Simulation summary

- an α-In2Se3-type monolayer of Ga2SSe2 (S-Ga-Se-Ga-Se from the bottom), relaxed from a polar start, fourfold metal below and sixfold above: r²SCAN+rVV10 (remark: not checked against measurements) r(Ga–Se) at the 4-coordinate Ga site 2.32 Å, r(Ga–S) at the 4-coordinate Ga site 2.36 Å, shortest Ga–Se interatomic distance for Ga with 6 neighbours 2.48 Å, longest Ga-Se distance for 6-coordinate Ga 2.68 Å